{"compound": "Pb3GeSi14C2", "space_group": "#6", "method": "GGA-PBEsol", "mixing energy relative to Ge2Si7C and Pb2Si7C in the R3m structure [meV per atom]": 22.13}
{"compound": "PbGeSi7C", "space_group": "#6", "method": "r²SCAN", "mixing energy relative to Ge2Si7C and Pb2Si7C in the R3m structure [meV per atom]": -3.761}